| Formula | Method | Remark | log₁₀ of the forward rate constant kf (s⁻¹) at 200 °C | log₁₀ of the forward rate constant kf (s⁻¹) at 300 °C | log₁₀ of the forward rate constant kf (s⁻¹) at 400 °C | log10(k_rev/s⁻¹) at 300 °C, per site at unit coverages |
|---|---|---|---|---|---|---|
| the reaction cyclo[CCCH2CH2CCCH2CH2]* → cyclo[CCCH2CH2CCCH2CH]* + H* on Ir(100) | harmonic transition-state theory on rev-vdW-DF2 | this method missed its lab check on barriers | 6.0 | 7.3 | 8.2 | 4.6 |
| cleavage of hydrogen from surface-bound CH₃CCHCCH₂, with CH₃CCHCCH and H both staying adsorbed, on NiAl(100) terminated by aluminum | harmonic transition-state theory on r2SCAN+rVV10//rev-vdW-DF2 | the same calculation in rev-vdW-DF2 missed its lab check on barriers | 3.4 | 5.2 | 6.5 | 4.8 |